Computed values

Ca3GaN3 [Cmcm] | r2SCAN | electron effective mass m*: 0.28 m_e
Hf7ZrO16 [I-4m2] | r2SCAN | electron effective mass m*: 1.40 m_e
MgSnSiO5 [C2/c] | r2SCAN | electron effective mass m*: 0.39 m_e
AuF [I41/amd] | r2SCAN | electron effective mass m*: 1.50 m_e
C14H13N3O [P2_1] | r2SCAN+rVV10 | electron effective mass m*: 7.90 m_e
Rb3TcN3 [P2_1/c] | r2SCAN | electron effective mass m*: 3.30 m_e
K2NaIrO4 [I-4] | r2SCAN | electron effective mass m*: 1.40 m_e
SnH2I2 [C2/m] | r2SCAN+rVV10 | electron effective mass m*: 0.54 m_e